{"formula": "In5P4Sb", "sg": "Imm2", "xc": "DFT (PBEsol)", "formation energy [eV per atom]": -0.15}
{"formula": "CsNaZn2P2", "sg": "P-3m1", "xc": "r2SCAN meta-GGA", "formation energy [eV per atom]": -0.54}